With PBEsol at r2SCAN's lattice, we obtain for Si on Y's site next to Zr on Y's site in cubic Y2O3 (Ia-3) (charge -2, C1 symmetry) an interatomic distance d_Si–O from the defect Si, averaged over 2 adjacent O atoms of 1.805 Å.
Calculations on Si on La's site next to Sr on La's site in hexagonal La2O3 (P-3m1) (charge -2, C1 symmetry) with HSE06 at r2SCAN's lattice (remark: the structure may be metastable in r2SCAN) yield an interatomic distance d_Si–O from the defect Si, averaged over 2 adjacent O atoms of 1.713 Å.